Formula  Symmetry  Theory  Static dielectric constant ε0  measured
PtNa2O2  Immm  r2SCAN  8  -
YKSiS4  P21  r2SCAN  9  -
O3-CoNaO2  R-3m  r2SCAN+U  8  -
La3BeInS7  P63  r2SCAN  18  -
NaBiO2  C2/c  r2SCAN  18  -
AgYBaTe2Se  Cmcm  r2SCAN and r2SCAN+rVV10  15  -
orthorhombic SnLi4S4  -  r2SCAN  10  -
MnMg4O5  C2/m  r2SCAN+U and HSE06  12  -
WSe2  P-6m2  r2SCAN and r2SCAN+rVV10  10  WSe2 (P63/mmc): static permittivity = 9 (along c)
Sr4N2S  Cmcm  r2SCAN  26  -
VLiO2  C2/m  r2SCAN+U and HSE06  14  -
RuRhSr2O8  P1  r2SCAN and HSE06  18  -